[r2SCAN on HSE06 geometries] wurtzite gallium(III) nitride, Mg_Ga-P_N complex, charge 0, spin 1/2, about C3v symmetry, nucleus: N with 3 Ga at 1.91 to 1.93 Å and 1 Mg at 1.99 Å, 3.28 Å from the atom with the most spin, mean of 3 alike (remark: in a test radical the isotropic part was over 25% off the all-electron value): isotropic part of the nitrogen-14 hyperfine tensor = 7.20 MHz, ¹⁴N dipolar HFCC A_dip (A∥ = A_iso + 2A_dip) = 3.63 MHz
[HSE06] w-aluminium nitride, Re_Al, charge -1, spin 5/2, about C3v symmetry, nucleus: N with 4 Al at 1.89 to 1.90 Å, 3.26 Å from the atom with the most spin: isotropic part of the nitrogen-14 hyperfine tensor = 1.73 MHz, ¹⁴N dipolar HFCC A_dip (A∥ = A_iso + 2A_dip) = 0.28 MHz, ¹⁴N nuclear quadrupole coupling constant = -0.11 MHz, EFG asymmetry (Vxx − Vyy)/Vzz = 0.00, Voronoi spin population of the atom = 0.026 electrons, PAW-sphere s spin population of the atom = 0.003 electrons
[DD-PBE0 on HSE06 geometries] zircon (ZrSiO4), N_O-N_O complex, charge +1, spin 1/2, about C1 symmetry, nucleus: N with 1 N at 1.36 Å, 1 Si at 1.78 Å and 1 Zr at 2.16 Å, part of the defect and with the most spin (remark: a lower, rearranged state exists): isotropic part of the nitrogen-14 hyperfine tensor = 28.2 MHz, ¹⁴N dipolar HFCC A_dip (A∥ = A_iso + 2A_dip) = 30.7 MHz, ¹⁴N nuclear quadrupole coupling constant = -4.05 MHz, Voronoi spin population of the atom = 0.598 electrons
[HSE06] beta-trisilicon tetranitride, C_Si-Ge_Si complex, charge -1, spin 1/2, about C1 symmetry, nucleus: N with 1 C at 1.44 Å and 2 Si at 1.75 to 1.76 Å, 1.44 Å from the atom with the most spin: isotropic part of the nitrogen-14 hyperfine tensor = -3.59 MHz, ¹⁴N dipolar HFCC A_dip (A∥ = A_iso + 2A_dip) = 2.89 MHz, ¹⁴N nuclear quadrupole coupling constant = -3.40 MHz, EFG asymmetry (Vxx − Vyy)/Vzz = 0.86, Voronoi spin population of the atom = 0.055 electrons, PAW-sphere s spin population of the atom = -0.001 electrons
[PBEsol on HSE06 geometries] h-boron nitride in P63/mmc, C_N-H_i complex, at the measured lattice, charge -1, spin 1/2, about C3v symmetry, nucleus: N with 3 B at 1.43 to 1.45 Å, 3.02 Å from the atom with the most spin, mean of 6 alike (remark: this charge is never the stable one): isotropic part of the nitrogen-14 hyperfine tensor = -1.10 MHz, ¹⁴N dipolar HFCC A_dip (A∥ = A_iso + 2A_dip) = 0.08 MHz, ¹⁴N nuclear quadrupole coupling constant = -0.41 MHz, Voronoi spin population of the atom = 0.001 electrons
[DD-PBE0 on HSE06 geometries] sinoite (disilicon dinitride oxide), N_O-O_N complex, charge -1, spin 1/2, about C1 symmetry, nucleus: N with 3 Si at 1.73 to 1.74 Å, 2.69 Å from the atom with the most spin (remark: this charge is never the stable one): isotropic part of the nitrogen-14 hyperfine tensor = 8.76 MHz, ¹⁴N dipolar HFCC A_dip (A∥ = A_iso + 2A_dip) = 2.52 MHz, ¹⁴N nuclear quadrupole coupling constant = -2.05 MHz, Voronoi spin population of the atom = 0.057 electrons
[PBEsol on HSE06 geometries] baddeleyite-type hafnium dioxide, Sn_Hf-N_i complex, charge +2, spin 1/2, about C1 symmetry, nucleus: N with 2 O at 1.34 to 1.37 Å and 4 Hf at 2.38 to 2.94 Å, part of the defect and with the most spin: isotropic part of the nitrogen-14 hyperfine tensor = 25.7 MHz, ¹⁴N dipolar HFCC A_dip (A∥ = A_iso + 2A_dip) = 37.1 MHz, ¹⁴N nuclear quadrupole coupling constant = 5.04 MHz, Voronoi spin population of the atom = 0.596 electrons
[PBEsol on HSE06 geometries] 4H-carborundum in P63mc, N_C-S_C complex, 4H polytype, charge 0, spin 1/2, on the hexagonal site of C and the quasi-cubic site of C, about Cs symmetry, nucleus: N with 4 Si at 1.82 to 2.03 Å, part of the defect, 5.2 Å from the atom with the most spin (remark: probably depends on the cell's size): isotropic part of the nitrogen-14 hyperfine tensor = 0.52 MHz, ¹⁴N dipolar HFCC A_dip (A∥ = A_iso + 2A_dip) = 0.24 MHz, ¹⁴N nuclear quadrupole coupling constant = -0.84 MHz, Voronoi spin population of the atom = 0.004 electrons